DFT results

Formula	Symmetry	Method	PBEsol refractive index	PBEsol birefringence
Na2SiN2	Ibam	PBEsol, on the structure from HSE06, of the electrons alone, at long wavelengths	1.924	0.211
Cl6 Gd3 N1	P-1	PBEsol, on the structure from r2SCAN+rVV10, of the electrons alone	2.032	0.103
Al1 Cu1 Na2 P2	Ibam	PBEsol, on the structure from r2SCAN+rVV10, of the electrons alone, at long wavelengths	3.009	0.550
Tl3CoCl5	I4/mcm	PBEsol, on the structure from r2SCAN+U, of the electrons alone, at long wavelengths	2.179	0.035